Computed values

At the r2SCANh level, CsHTeO3 (space group P1, no. 1) shows a theoretical least direct gap of 4.90 eV, a density of 4.22 g/cm³ and an energy above competing phases of 67 meV/atom.